Computed values

* ordered K0.25Na0.75Br [#221]: PW91 (remark: doubtful: it includes the strain energy of another functional's geometry) energy of mixing from NaBr and KBr in the Fm-3m structure 31.52 meV/atom